Computed values

Task: estimate the LDA result for a (11-20) slab of hexagonal Ca2Y2CAs2 (P-6m2, No. 187) (thickness t = 10.4 Å) (remark: doubtful).
Answer: mean density of states in a window of roughly ±0.2 eV centred on EF 0.181 states/eV per atom

Task: estimate the optB88-vdW result for a (110) slab of L21 TiRu2Al (thickness t = 6.4 Å).
Answer: mean density of states in a window of roughly ±0.2 eV centred on EF 0.655 states/eV per atom

Q: What does PBEsol give for a (11-20) slab of hexagonal Nb3VN4 (P-6m2, No. 187) (thickness t = 5.8 Å)?
A: The mean density of states in a window of roughly ±0.2 eV centred on EF is 0.719 states/eV per atom.

Q: What does PBEsol give for rutile IrO2?
A: The mean density of states in a window of roughly ±0.2 eV centred on EF is 0.487 states/eV per atom.

Task: estimate the PBE result for a (111) surface slab of CoSi2 (≈12 Å thick, Si → Cu substitution at the outermost Si sites).
Answer: mean density of states in a window of roughly ±0.2 eV centred on EF 0.453 states/eV per atom

Q: What does PBEsol give for a (001) slab of rock-salt NiO (thickness t = 10.2 Å) (remark: doubtful)?
A: The mean density of states in a window of roughly ±0.2 eV centred on EF is 1.050 states/eV per atom.

Task: estimate the PBEsol result for a (110) slab of orthorhombic FeCoB (Fmmm, No. 69) (thickness t = 5.3 Å).
Answer: mean density of states in a window of roughly ±0.2 eV centred on EF 0.905 states/eV per atom, spin polarization near the Fermi level -43.19 % and maximum site-projected spin moment 2.680 Bohr magnetons

Task: estimate the r²SCAN result for a (001) slab of B19 TiPt (Pmma, No. 51) (thickness t = 14.5 Å).
Answer: mean density of states in a window of roughly ±0.2 eV centred on EF 0.871 states/eV per atom

Q: What does RPBE give for a (110) film of CoAl (about 8 Å thick)?
A: The mean density of states in a window of roughly ±0.2 eV centred on EF is 0.698 states/eV per atom.

Task: estimate the PBEsol result for a (001) slab of monoclinic FeCrSi2 (P21, No. 4) (thickness t = 13.5 Å).
Answer: mean density of states in a window of roughly ±0.2 eV centred on EF 0.788 states/eV per atom, spin polarization near the Fermi level -1.72 % and maximum site-projected spin moment 1.716 Bohr magnetons

Q: What does PBEsol give for hexagonal ordered Zr0.5Ti0.5N (P-6m2, No. 187)?
A: The mean density of states in a window of roughly ±0.2 eV centred on EF is 0.279 states/eV per atom.

Q: What does PBE give for a (001) slab of B20 MnSi (thickness t = 4.5 Å)?
A: The mean density of states in a window of roughly ±0.2 eV centred on EF is 0.643 states/eV per atom, the spin polarization near the Fermi level is -20.78 % and the maximum site-projected spin moment is 2.853 Bohr magnetons.

Task: estimate the PBE result for a (010) slab of orthorhombic MnIrSi (Pnma, No. 62) (thickness t = 7.7 Å).
Answer: mean density of states in a window of roughly ±0.2 eV centred on EF 0.592 states/eV per atom, spin polarization near the Fermi level -37.79 % and maximum site-projected spin moment 3.586 Bohr magnetons

Q: What does PBEsol give for the (001) surface of rock-salt HfN (Fm-3m) (11.3 Å film)?
A: The mean density of states in a window of roughly ±0.2 eV centred on EF is 0.314 states/eV per atom.

Task: estimate the PBEsol result for a (010) slab of monoclinic In3Sn (Cm, No. 8) (thickness t = 5.5 Å).
Answer: mean density of states in a window of roughly ±0.2 eV centred on EF 0.711 states/eV per atom

Task: estimate the BLYP+SOC result for a (110) slab of bcc W (thickness t = 6.7 Å).
Answer: mean density of states in a window of roughly ±0.2 eV centred on EF 0.897 states/eV per atom

Q: What does r²SCAN+D3(BJ) give for a 2D slab of CdI2-type VTe2 (N = 4 layers)?
A: The mean density of states in a window of roughly ±0.2 eV centred on EF is 0.667 states/eV per atom, the spin polarization near the Fermi level is 75.34 % and the maximum site-projected spin moment is 1.608 Bohr magnetons.

Q: What does r²SCAN+D3(BJ)-ATM give for a (10-10) slab of delta-AuSn (thickness t = 7.6 Å) (remark: doubtful)?
A: The mean density of states in a window of roughly ±0.2 eV centred on EF is 0.572 states/eV per atom.

Q: What does vdW-DF-C09 give for a (110) slab of orthorhombic ScVSi4 (F222, No. 22) (thickness t = 8.4 Å)?
A: The mean density of states in a window of roughly ±0.2 eV centred on EF is 0.724 states/eV per atom.

Task: estimate the RPBE result for a (100) slab of VO2(R) (thickness t = 4.5 Å).
Answer: mean density of states in a window of roughly ±0.2 eV centred on EF 0.377 states/eV per atom, spin polarization near the Fermi level 99.97 % and maximum site-projected spin moment 1.037 Bohr magnetons

Task: estimate the PBE result for a (10-10) surface slab of Sc2Al (≈13 Å thick, Sc → Mg substitution at the outermost Sc sites).
Answer: mean density of states in a window of roughly ±0.2 eV centred on EF 1.033 states/eV per atom

Task: estimate the r²SCAN result for a (010) slab of monoclinic Pd7Se2 (P21/c, No. 14) (thickness t = 10.7 Å).
Answer: mean density of states in a window of roughly ±0.2 eV centred on EF 0.556 states/eV per atom

Q: What does PBEsol give for the (110) surface of W2Mo (Cmme) (6.4 Å film)?
A: The mean density of states in a window of roughly ±0.2 eV centred on EF is 0.983 states/eV per atom.

Q: What does r²SCAN give for orthorhombic ordered NbAs0.5P0.5 (Imm2, No. 44) (remark: doubtful)?
A: The mean density of states in a window of roughly ±0.2 eV centred on EF is 0.162 states/eV per atom.